gaseous Mo(CO)5⁻, doublet, anion of: pentacarbonylmolybdenum
functional: ωB97X-D3(BJ)
zero-point energy: 1.098 eV

TiO2 in the rutile structure with Al on 2 of the Ti sites and 1 O site left vacant in 16 formula units, (110) epilayer, +2% biaxial strain, most stable atomic arrangement identified, sp. gr. Cm
functional: r2SCAN+rVV10
remark: not checked against measurements; the rutile cell can't hold a distortion that may lower it; for one orientation of the dopants
strain energy relative to the stress-free cell: 36.6 meV per formula unit
mean in-plane stress (positive if tensile): 8.9 GPa

Ia-3 phase of In2O3 with chlorine incorporated at 2.08% of its oxygen sites (9.5×10²⁰ dopants per cm³), neutral dopants arranged periodically, fixed undoped r2SCAN cell, without spin-orbit interaction
functional: r²SCAN
remark: the same calculation in HSE06 missed its lab check
rise of the absorption edge (undoped host with as many electrons in rigid bands): 1.221 eV
optical effective mass (undoped host with as many electrons in rigid bands): 0.389 m_e
unscreened plasma energy (undoped host with as many electrons in rigid bands): 1.84 eV

α-Al3Y, (0001) surface orientation, [11-20] transport direction, no grain boundaries, purely diffuse surface scattering
functional: r2SCAN + a Boltzmann size-effect model
remark: not checked against measurements; its bulk resistivity comes from a calculation that missed its lab check
square-wire resistivity at 295 K (5 nm wide): 75.3 μΩ cm
square-wire resistivity at 295 K (10 nm wide): 48.6 μΩ cm
square-wire resistivity at 295 K (20 nm wide): 35.1 μΩ cm